Computed values

crystal  symmetry  case  method  remark  total magnetic moment per atom [μ_B/atom]  experiment
Fe4Co4Pt  Imm2  -  DFT-HSE06  -  2.23  -
Ti2IrO5  C2/m  -  DFT-PBEsol  -  0.03  -
NaCl-type plutonium arsenide  -  -  r2SCAN-L  -  2.49  saturation moment per atom 0.175 μB
Ti₂Co(110) surface  No. 139  10.4 Å film  BLYP  -  0.03  -
VCo3Ni2  C2/m  -  DFT-PBEsol  doubtful  0.49  -
MnFe₂Ni(11-20) surface  No. 187  3.7 Å film  DFT-r2SCAN  -  2.73  -
neptunium dodecaboride(001) surface  No. 225  3.7 Å film  DFT-r2SCAN  -  0.22  -
CoFe2Se4  C2/m  -  BEEF-vdW  -  0.38  -
CaMnOS(100) surface  No. 36  9.4 Å film  DFT-r2SCAN  not the ground state  1.25  -
TaFeGe(11-20) surface  No. 186  4.1 Å film  DFT-r2SCAN  -  0.81  -
FePt3Cu2  Cmmm  (010) surface, 5.8 Å film  WC  -  0.70  -
L12 Pu₃Ga(111) surface  -  5.1 Å film  DFT (LDA)  not the ground state  4.15  -
CoCu₃Al₄(110) surface  No. 123  6.2 Å film  WC  -  0.04  -
Fr2Ni3S4  Fmmm  (110) surface, 10.1 Å film  DFT-PBEsol  -  0.11  -
vanadium(III) oxyfluoride(001) surface  No. 92  7.6 Å film  HSE12  -  0.67  -
CsEuS₂(11-20) surface  No. 166  8.3 Å film  DFT-r2SCAN  -  1.50  -
YTiGe  No. 139  -  DFT (LDA)  -  0.00  -
ferrous fluoride  No. 60  -  DFT-HSE06  not the ground state  1.33  FeF2 (amorphous): saturation moment per atom 1.3 μB (film, approximate; saturated at high field, below 21 K, magnetization)
Cs₂NiCl₅  No. 107  -  SOGGA  -  0.12  -
Hf2CoNi6  C2/m  (001) surface, 17.8 Å film  r2SCAN+rVV10  -  0.27  -
Ni₄Te₃SO₄  No. 107  -  DFT-r2SCAN  -  0.35  -
MnSbSe₂Br(010) surface  No. 62  7.9 Å film  DFT-HSE06  not the ground state  1.00  -
ReCr₂O₆  No. 136  -  DFT-HSE06  -  0.78  -
MnRh₂Ga(110) surface  No. 225  10.6 Å film  N12  -  1.05  -
FePt₅Zn₄  No. 123  -  r2SCAN+rVV10  -  0.37  -
paramontroseite vanadium dioxide(100) surface  No. 62  9.3 Å film  DFT-PBEsol  -  0.33  -
Pt₅Ni₇  No. 12  -  DFT-PBEsol  -  0.52  -
Ru₂IrCo₂  No. 8  -  DFT-HSE06  -  1.16  -
CoPt₂Ni₉  No. 164  -  r2SCAN+rVV10  -  0.81  -
Pt₄NiAu  No. 123  -  HSEsol  doubtful  0.32  -
CoNi₂  -  film with its surfaces parallel to the (0001) planes, about 12 Å thick ({111} on the underlying cubic axes), with Fe for the outermost Ni  BLYP  -  1.62  -
inverse Heusler Mn₂FeGa(110) surface  No. 216  6.0 Å film  HISS  -  2.66  -